First-principles data

crystal  space group  system  theory  remark  energy relative to the Cm order with 33% unlike pairs [meV/atom]
monoclinic SiSbTe3  Cm  Cm ordered phase, 63% dissimilar pairs  PET-OMat-S (machine-learned potential)  doubtful: it includes the strain energy of another functional's geometry  -4.908